clean Si(001)-2×1, strained by +1.5% in its plane, neutral S atom on Si's site, 2.44 nm² cell / HSE06-D3(BJ)//r2SCAN+rVV10 (remark: r2SCAN+rVV10 missed its lab check; its electronic state is in doubt; may include the trapping of the dopant's carrier; the reference's carrier lies at the surface, so it depends on that one's depth) / segregation energy from the ninth to the top atomic layer, negative if favourable: -3.18 eV / segregation energy from layer 9 to layer 3 (beneath a dimer row), negative if favorable: -1.29 eV / E_seg(9→4), inter-row site, negative = favourable: -0.28 eV / energy of the atom in the sixth layer relative to the ninth layer: -0.21 eV
adsorbate-free Si(001)-(2×1) strained biaxially by +1.5% in the surface plane, neutral Te atom on Si's site, in-plane supercell area 2.44 nm² / r2SCAN+rVV10 (remark: this method missed its lab check; includes a rearrangement of the surface; may include the trapping of the dopant's carrier) / segregation energy from the ninth to the top atomic layer, negative if favourable: -3.23 eV / segregation energy from layer 9 to layer 4 (beneath a dimer row), negative if favorable: -1.71 eV
adsorbate-free Si(001)-(2×1) strained biaxially by +1.5% in the surface plane, neutral Ga atom on Si's site, in-plane supercell area 2.44 nm² / rev-vdW-DF2//r2SCAN+rVV10 (remark: r2SCAN+rVV10 missed its lab check; a bare dimer is flat rather than buckled in some state; may include the trapping of the dopant's carrier; on this stretched face a flat dimer may be lower) / segregation energy from the ninth to the top atomic layer, negative if favourable: -1.08 eV / E_seg(9→2), negative = favourable: -0.57 eV / energy of the atom in the third layer between the dimer rows relative to the ninth layer: -0.24 eV / segregation energy from layer 9 to layer 3 (beneath a dimer row), negative if favorable: -0.51 eV / E_seg(9→4), inter-row site, negative = favourable: -0.21 eV / segregation energy from layer 9 to layer 4 (beneath a dimer row), negative if favorable: -0.02 eV
H-covered Si(001)-2×1, neutral In atom on Si's site, 2.36 nm² cell / r2SCAN+rVV10 (remark: this method missed its lab check) / segregation energy from the ninth atomic layer to the top atomic layer (negative if favourable): -0.28 eV / E_seg (9th → 2nd atomic layer), negative when favorable: -0.20 eV / third-layer between-row segregation energy relative to the ninth layer, negative if favourable: -0.40 eV / E_seg from layer 9 to layer 3 under a dimer row, negative if favourable: 0.17 eV / E_seg (9th → 4th atomic layer, between the dimer rows), negative when favorable: -0.23 eV / E_seg from layer 9 to layer 4 under a dimer row, negative if favourable: 0.24 eV